Calculated properties

With optB88-vdW, we obtain for IrPd3 [P-6m2, no. 187] (at 2 GPa) an electronic DOS g(E_F) of 1.737 states/eV per atom.
With r²SCAN, we obtain for WCrO6 [P4/mmm, no. 123] (at 3 GPa) (remark: doubtful) an electronic DOS g(E_F) of 0.502 states/eV per atom.
Calculations on CdIn2SiO4 [P-3m1, no. 164] with r2SCAN+rVV10 (remark: doubtful) yield an electronic DOS g(E_F) of 0.200 states/eV per atom.
Calculations on a 2D sheet of GaSc3SeTe5 with r²SCAN (remark: doubtful) yield an electronic DOS g(E_F) of 0.130 states/eV per atom.
With r²SCAN, we obtain for Ta3Ir3Ge2Si [P-6, no. 174] an electronic DOS g(E_F) of 0.770 states/eV per atom.
With optB88-vdW, we obtain for Heusler MgNi2In (+0.75% biaxial strain in the (001) plane) an electronic DOS g(E_F) of 0.590 states/eV per atom, an average band velocity magnitude at E_F of 5.959 10⁵ m/s, a strain energy per atom of 0.535 meV/atom and a ⟨σ_∥⟩ (tension positive) of 0.840 GPa.
Calculations on Mn4N [Pm-3m] (-2.4% biaxial strain in the (111) plane) with PBE (remark: doubtful) yield an electronic DOS g(E_F) of 0.954 states/eV per atom, a spin polarisation near the Fermi level of 62.60 % and a largest single-site spin moment (m_max) of 2.995 μ_B. Measurements on unstrained Mn4N (Pm-3m) find an ordered moment of 3.7 μB (for Mn, 300 K, corner Mn site, neutron diffraction).
Calculations on Co4FePt3 [I4/mmm] (+1% biaxial strain in the (001) plane) with PBE yield an electronic DOS g(E_F) of 1.203 states/eV per atom, a largest single-site spin moment (m_max) of 2.994 μ_B and a ⟨σ_∥⟩ (tension positive) of 2.491 GPa.